Simulation summary

Calculations on AlMe2(OiPr) adsorbed on bare Mo(110) (coverage 0.89 per nm², intact) with vdW-DF2 (remark: at best metastable, as a reacted form is lower in r2SCAN+rVV10) yield a minimum O-Mo distance between adsorbate O and surface Mo of 2.16 Å. Calculations on H2O adsorbed on the (110) facet of Mo5Si3 with Si as the terminating layer with rev-vdW-DF2 yield a nearest surface Mo distance from adsorbate O of 2.35 Å and an O-H bond length of the adsorbed species of 0.98 Å.